{"compound": "MoO₆V₃", "space_group": "R3", "method": "r²SCAN+U", "enthalpy of formation [eV/atom]": -2.35}
{"compound": "SrYNi2As2", "space_group": "P-3m1", "method": "DFT-r2SCAN", "position of the reflectivity dip [nm]": 660, "reflectivity at the dip wavelength [%]": 40}
{"compound": "C₇H₁₄Cl₂N₄O₂Zn", "space_group": "P1̄", "method": "r²SCAN+rVV10", "average Bader volume of Zn [Å³]": 12.5, "average Bader volume of C [Å³]": 7.3, "average Bader volume of O [Å³]": 12.8, "average Bader volume of N [Å³]": 14.3, "average Bader volume of H [Å³]": 5.6, "average Bader volume of Cl [Å³]": 33.3}
{"compound": "NiCmO3", "space_group": "Pnma", "method": "r²SCAN+U", "DOS at EF [per eV per atom]": 0.25}